Calculated properties

| compound | space group | case | theory | remark | result |
|---|---|---|---|---|---|
| ceria (CeO<sub>2</sub>) | - | V<sub>O</sub> defect, net spin 1 μB at charge +1 and 2 μB at charge 0 | DD-r2SCAN | from an extrapolated curve; such values missed their lab check | reorganization energy in charge state 0, from the optimized geometry of charge state +1 0.51 eV; HR factor, q = 0, starting at the q = +1 geometry 9.5 |
| substitutional nitrogen (N_O) near the interface in an amorphous HfO<sub>2</sub>-on-InGaZn<sub>4</sub>O<sub>7</sub> stack, both layers amorphous | - | 2.9 Å into the amorphous InGaZn4O7 from interface 2, at a site bonded to 1 Ga + 3 Zn | r2SCAN | one site in one model; one charge is only metastable; the glass itself may hold the carrier; includes a wider rearrangement of the stack; not converged with the cell's size; its depth differs with its charge; the same calculation in HSE06 missed its lab check | defect level (+3/+2) above E<sub>V</sub> of a-InGaZn<sub>4</sub>O<sub>7</sub> 1.44 eV |
| wurtzite-structured Zn<sub>0.67</sub>Mg<sub>0.33</sub>O(0001) thin film with boron-terminated TiB<sub>2</sub>(0001) top and bottom electrodes shorted together | - | 8 cation planes thick, ordered alloy with zigzag chains of the rarer cation, AlB2-type TiB2 strained to fit the film, abrupt single-domain model | r2SCAN+rVV10 | the same calculation in HSE06 missed its lab check; the electrode is strained by up to 7.3%; an electrode reconstructed; carriers spilled into the film in r2SCAN+rVV10, so barriers and fields reflect a pinned band edge, not the interface | n-type SBH (polarization away from the interface) -1.11 eV; electron barrier Φ<sub>e</sub> at the interface with positive bound polarization charge 1.27 eV; φ<sub>Bp</sub> at the interface where P points from the electrode into the film 3.22 eV; p-type SBH (polarization into the interface) 0.84 eV |
| bare β-Ga<sub>2</sub>O<sub>3</sub> (010) surface | - | surface Ga atom (bonded to 3 O, and to Cl of the adsorbate; 0.1 Å below the adsorbate-free surface's top heavy atom; Ga-O 1.76 to 1.87 Å, Ga-adsorbate Cl 2.36 Å) beside reacted SiMe3Cl (split into C3H9Si (on O) and Cl (on Ga)), coverage 0.73 per nm² | PBEsol ΔSCF on r2SCAN+rVV10 geometries | its lab check passed, but had no case like this; the surface is metastable, as it has a lower form; its calibration, in a metal, may not carry over; other products may be lower | Ga 2p3/2 BE (vs. E<sub>vac</sub> of the adsorbate-free surface, one-point calibration to experiment) 1123.03 eV |
| AlN | - | Mn<sub>Al</sub> defect, net spin 3 μB at charge +1 and 4 μB at charge 0 | DD-r2SCAN | from an extrapolated curve; such barriers missed their lab check, and real ones can be far lower | height of the crossing point above the initial-state minimum in the configuration coordinate diagram, hole capture at q = 0 0.32 eV |
| Mg atom inserted into amorphous Ta<sub>40</sub>W<sub>35</sub>Si<sub>25</sub> | - | relaxed from the largest voids, mean over sites | r2SCAN | not checked against measurements; a learned potential made the glass; the glass settled further at some sites | E<sub>sol</sub> (ref. bulk Mg) 2.03 eV |
| O monovacancy close to the am-SiO<sub>2</sub>/beta-Ga<sub>2</sub>O<sub>3</sub>(010) heterointerface | - | 1.5 Å into the amorphous SiO2 from interface 1, at a site bonded to 2 Si | TASK | one site in one model; includes a wider rearrangement of the stack; the same calculation in HSE06 missed its lab check | effective Hubbard correlation energy U of the defect at charge +1 -2.30 eV |
| clean (100) face of germanium with p(2×2)-ordered buckled dimers | - | band of the Ge-Cl stretch of Cl bonded to Ge (2 modes per cell) at the reacting site after the step MoO2Cl* → MoO2* + Cl* (earlier: MoO2Cl2 dissociates at its bond to Cl), 1.3 nm² cell | PBEsol | the product may have lower forms | ω<sub>harm</sub> (intensity-weighted mean) 382 cm^-1 |
| 4H-SiC | P63mc | interstitial C next to interstitial C, 4H polytype, charge +1, Cs symmetry, local vibrational mode: the 3rd highest of 4, shared by the defect's C and C | r2SCAN | - | harmonic vibrational wavenumber 1226 cm^-1; harmonic wavenumber for ¹²C → ¹³C isotopic substitution at both C sites of the defect 1193 cm^-1 |
| the reaction NH3* → NH2* + H* on Ru(10-15) precovered with 1.8 (EtCp) per nm² | - | 1.69 nm² cell | r2SCAN+rVV10//rev-vdW-DF2 | the same calculation in rev-vdW-DF2 missed its lab check on clean surfaces' barriers | forward barrier E<sub>a</sub>,fwd, referenced to the adsorbed reactant 0.85 eV; reverse activation barrier from the separately adsorbed products 1.81 eV |
| ferroelectric LiNbO<sub>3</sub> | R3c, no. 161 | Pd<sub>i</sub> defect, in the growth that favours it most, with chemical potentials relative to the elements of 0 eV for Pd | r2SCAN with HSE06 band edges | a lower state may be missing; the guest may have taken a host atom's site; not checked against measurements | formation energy E<sub>f</sub> of the defect with charge +3 for a Fermi level at the top of the valence band -5.73 eV; formation energy E<sub>f</sub> of the defect with charge +2 for a Fermi level at the top of the valence band -3.16 eV; formation energy E<sub>f</sub> of the defect with charge 0 for a Fermi level at the top of the valence band 3.65 eV; formation energy for E<sub>F</sub> in the middle of the band gap 1.82 eV |
| a-InGaO (In:Ga = 3:1) | - | O atom (bonded to 3 In and 1 Ga at 1.86 to 2.27 Å), defect-free, quenched sample 6 | HSE06 on r2SCAN geometries | such values missed their lab check; a learned potential made the glass | ¹⁷O QCC (C_Q) -1.66 MHz |
| hydroxyl-covered monoclinic ZrO<sub>2</sub>(-111) with a bridging OH density of 4.5 × 10¹⁴ cm⁻² | - | Ti atom (bonded to 4 Cl, and to 2 O of the surface) of intact adsorbed TiCl4, coverage 0.75 per nm² | r2SCAN ΔSCF on r2SCAN+rVV10 geometries | its lab check passed, but had no case like this; its calibration, in a metal, may not carry over; a bond of the surface opens; less sure, as electrons probably drifted into a level that the hole pulls down; less sure for a transition metal in a compound | Ti 2p3/2 BE (vs. E<sub>vac</sub> of the adsorbate-free surface, one-point calibration to experiment) 462.75 eV |
| neutral 180° domain wall in monolayer NbOF<sub>2</sub> of the NbOI<sub>2</sub> type | - | started within a pair of chains, two walls per 4 cells | r2SCAN+rVV10 | not checked against measurements; the wall may be at a saddle, and functionals differ widely | σ<sub>DW</sub> (negative if stripe domains are more stable) -1.31 meV/Å; domain-wall width from the steepest row-to-row gradient 2.5 Å; ratio of the peak polar displacement between domain walls to that of the monodomain layer 1.09 |
| polar orthorhombic (Pca21) HfO2 with Y on 6.25% of the cation sites and compensating vacancies on 1.56% of the O sites | - | (001) film at +3% biaxial strain, one quasi-random Hf30Y2O63 cell, uniform polarization reversal with oxygen crossing the cation planes, through Pbcm | LDA | not checked against measurements | polarisation switching barrier 154.9 meV per formula unit; energy difference between the reversed and initial states at fixed dopant positions 3.9 meV per formula unit; P<sub>s</sub> = ΔP/2 along the c axis 69.3 μC/cm2 |
| interstitial O near the interface of ZrO<sub>2</sub>/SiO<sub>2</sub> on Si(001) | - | 2.4 Å into the amorphous SiO2 from interface 3, the second interface of SiO2 with ZrO2, bonded to 2 Si at charge 0, bonded to 2 Si at charge -2 | HSE06 | one site in one model; shallow levels aren't counted | most stable charge state over the full Si bandgap -2 e |
| SiO<sub>2</sub>(101) (α-cristobalite, 4.9 single silanols/nm²) | - | reaction O-ZrI3* + NH3 → O-ZrI2(NH2)* + HI (co-reactant's ligand exchange; following O-H* + ZrI4 → O-ZrI3* + HI; the grafted Zr is bonded to one O and one OH of the surface), 1.63 nm² cell | transition-state theory on RPBE//r2SCAN+rVV10 | r2SCAN+rVV10 missed its lab check on barriers | base-10 logarithm of the forward reaction rate (s⁻¹ per vacant site) for the gaseous reactant at 1 Torr and 200 °C -8.0; base-10 logarithm of the forward reaction rate (s⁻¹ per vacant site) for the gaseous reactant at 1 Torr and 300 °C -6.2; base-10 logarithm of the forward reaction rate (s⁻¹ per vacant site) for the gaseous reactant at 1 Torr and 400 °C -5.0; log10(k/s⁻¹) from the adsorbed state at 100 °C -7.6; log10(k/s⁻¹) from the adsorbed state at 200 °C -3.4; log10(k/s⁻¹) from the adsorbed state at 300 °C -0.6 |
| V adatom on free-standing 1L 1H-WSe<sub>2</sub> with one top-face Se atom exchanged for O | - | where it lands from above, in a periodic sheet of 81 atoms | HSE06+rVV10 on r2SCAN+rVV10 geometries | - | highest occupied level relative to vacuum on the atom side -4.02 eV; absolute LUMO level on the vacuum scale, atom side -3.51 eV |
| a-GaZnO (Ga:Zn = 5:1) | - | O atom (bonded to 2 Ga and 1 Zn; 3.20 Å from the defect) (the higher in shift of 2 such) at an O vacancy (charge 0; the missing O was bonded to 2 Ga and 1 Zn; nearest metals Zn at 1.6 Å, Ga at 1.7 Å, Ga at 1.7 Å, Ga at 3.2 Å and Ga at 3.7 Å) | r2SCAN | not checked against measurements; a learned potential made the glass; with the core hole its sign may differ | O 1s binding energy shift in the initial-state approximation, relative to the O mean in the pristine film -0.13 eV; initial-state O 1s core-level shift (CLS) from the same atom's binding energy in the pristine structure 0.19 eV |
| SiHCl<sub>3</sub>* dissociating into SiCl<sub>3</sub>* and H* on Ru/Si-terminated RuSi (CsCl type) (110) precovered with 2.1 trimethylenemethane per square nanometre | - | 0.97 nm² cell, tmm: trimethylenemethane | r2SCAN+rVV10//rev-vdW-DF2 | the same calculation in rev-vdW-DF2 missed its lab check on clean surfaces' barriers; a lower path may have been missed; any barrier to entering the layer is left out | TS energy vs. gas-phase reactant -0.44 eV |
| OH-terminated α-Al<sub>2</sub>O<sub>3</sub>(0001) with terminal and bridging OH densities of 5.1 and 5.1 nm⁻², respectively | - | N atom (in C4H13N2Si; bonded to 2 C and Si) of the adsorbed product of the step O-H* + SiH(NMe2)3 → O-SiH(NMe2)2* + HNMe2, coverage 0.73 per nm² | PBEsol ΔSCF on r2SCAN+rVV10 geometries | its lab check passed, but had no case like this; the product may have lower forms | N 1s BE (vs. E<sub>vac</sub> of the adsorbate-free surface, one-point calibration to experiment) 403.99 eV |
| Cu | Fm-3m, no. 225 | complex of two magnesium atoms replacing two copper atoms, 108-site supercell, 4.39 Å apart, on lattice sites 4.37 Å apart, sharing 2 host neighbours | r2SCAN | - | relaxation volume change ΔV<sub>rel</sub> on pairing 1.0 Å³; greatest distance moved by a host atom 0.07 Å; Mg Bader charge 1.53 e; minimum Mg-Cu distance 2.57 Å; off-centre shift of magnesium relative to its lattice site 0.01 Å |
| In(CH3)3/RuO<sub>2</sub>(110) (clean surface) | - | coverage 0.85 per nm², intact | vdW-DF2 | the same calculation in r2SCAN+rVV10 missed its lab check; at best metastable, as a reacted form is lower in r2SCAN+rVV10 | adsorption energy, defined as E(adsorbate/surface) − E(surface) − E(free adsorbate) -1.01 eV |
| [Ce(C<sub>6</sub>H<sub>5</sub>O<sub>7</sub>)(OH)(H<sub>2</sub>O)<sub>4</sub>](aq) | - | square antiprismatic, singlet, ligand bound by 1 alcohol O and 2 carboxyl O, protonated at carboxyl O; ligand, in any protonation state: citrate | B3LYP-D4/C-PCM with no outer waters | - | max. harmonic vib. freq. 3840 cm^-1 |
| β-Si<sub>3</sub>N<sub>4</sub>(0001) with 6.0 Si-H and 6.0 NH per 100 Å² | - | etch step (*N)2(*NH)SiH + HF(g) → (*N)2(*NH)SiF + H2(g) (HF replacing H), 1.50 nm² cell | r2SCAN+rVV10 | - | highest occupied eigenvalue of the reacted slab, referenced to the vacuum level, with no gas-phase products present -5.27 eV; slab LUMO energy vs. vacuum after reaction, with any gas-phase product removed -0.72 eV; Δμ per cell along the outward normal (final minus initial surface, any gaseous product removed) -0.10 e Å |
| amorphous In-Ga-Zn oxide (In:Ga:Zn = 4:2:3) | - | O atom (bonded to 1 In, 2 Ga and 1 Zn; 2.70 Å from the defect) at an O vacancy with one H 2.2 Å away (charge -1; as H on metal; the missing O was bonded to 1 In, 1 Ga and 2 Zn; the metals nearest to the vacant site are Zn at 1.4 Å, Ga at 1.5 Å, Zn at 2.0 Å, In at 2.4 Å and Zn at 3.4 Å) | HSE06 on r2SCAN geometries | such values missed their lab check; a learned potential made the glass; it may ionize in a larger cell; metals trap two of the electrons, and in HSE06 such forms are almost never as stable as charge +1 | ¹⁷O QCC (C_Q) 4.03 MHz |
| a-InZnO (In:Zn = 1:2) | - | O atom (bonded to 4 Zn; 3.50 Å from the defect) at an O vacancy with one H 2.4 Å away (charge -1; as H on metal; the missing O was bonded to 2 In and 2 Zn; the metals nearest to the vacant site are In at 1.8 Å, Zn at 2.2 Å, In at 2.4 Å, Zn at 2.4 Å and Zn at 3.5 Å) | LAK on r2SCAN geometries | such values missed their lab check; a learned potential made the glass; it may ionize in a larger cell; metals trap two of the electrons, and in HSE06 such forms are almost never as stable as charge +1 | ¹⁷O QCC (C_Q) 3.62 MHz |
| a-InGaO (In:Ga = 1:2) | - | In atom (bonded to 5 O; 3.97 Å from the defect) at interstitial H (charge +1; as a hydroxyl; nearest metals Ga at 2.6 Å, Ga at 2.6 Å, Ga at 2.7 Å, Ga at 3.1 Å and In at 3.3 Å) | HSE06 on r2SCAN geometries | such values missed their lab check, which had only other elements; a learned potential made the glass; includes a lasting rearrangement of the glass | ¹¹⁵In quadrupolar coupling constant C_Q 208 MHz |
| the gas-phase dissociative electron attachment e⁻ + CoCl2(thf) → CoCl(thf) + Cl⁻ | - | thf: tetrahydrofuran | r2SCAN-D4//ωB97X-D3(BJ) | not checked against measurements | thermochemical onset at 0 K 0.26 eV |
| hydroxylated MgO(111), with 13.1 bridging OH per nm² | - | surface O atom (bonded to H and 3 Mg, and to Mg of the adsorbate; 0.1 Å above the adsorbate-free surface's top heavy atom; one of 2 alike) beside the adsorbed product of the step O-Mg(C5H5)* + O3 → O-Mg(C5H5O3)* (earlier: MgCp2 binds at O-H and loses Cp as CpH), coverage 1.09 per nm² | r2SCAN ΔSCF on r2SCAN+rVV10 geometries | its lab check passed, but had no case like this; the product may have lower forms | O 1s BE (vs. E<sub>vac</sub> of the adsorbate-free surface, one-point calibration to experiment) 534.45 eV; ΔE<sub>B</sub>(O 1s) relative to the substrate line 2.22 eV; initial-state term of ΔE<sub>B</sub>(O 1s) relative to the substrate line 1.67 eV; screening component of the substrate-referenced oxygen 1s binding-energy shift 0.55 eV |
| NbI<sub>5</sub> on the CH<sub>3</sub>-modified NbSi<sub>2</sub>(10-12) slab (silicon termination, initial CH<sub>3</sub> surface density 6.5 per nm²) | - | 1.53 nm² cell | r2SCAN+rVV10//rev-vdW-DF2 | the same calculation in rev-vdW-DF2 missed its lab check on clean surfaces; the surface itself rearranges; includes a transfer of charge that depends on the cell, and is probably overstated; may include a further rebuilding of the surface | energy of adsorption (negative = exothermic) -1.38 eV |
| aqueous-phase Si–O bond cleavage by H2O in a Si(CH<sub>3</sub>)(OH)<sub>2</sub>-OH cluster model of low-k organosilicate glass | - | 3 further explicit waters, in pure water, associative path | ωB97M-V/C-PCM//B3LYP-D4 | this method missed its lab check; in ωB97M-V/SMD it lies below a neighboring minimum, so is no barrier from that side | Gibbs energy change at 25 °C on going from the separated reactants to transition state 1 (Si-O formation accompanied by 2 H transfers) 118.7 kJ/mol; free energy of the second transition state (Si–O bond breaking and 2 hydrogen transfers) with respect to the isolated reactants at 25 °C 118.7 kJ/mol |